* gallium(III) nitride, (Si_Ga + Li_Ga) complex: HSE06 binding energy (positive if they attract) (Fermi level at the valence band's top) 0.31 eV, binding energy (positive if they attract) (Fermi level at mid-gap) 1.10 eV, binding energy (positive if they attract) (Fermi level at the conduction band's bottom) 1.10 eV, binding energy (positive if they attract) (between neutral defects) 3.33 eV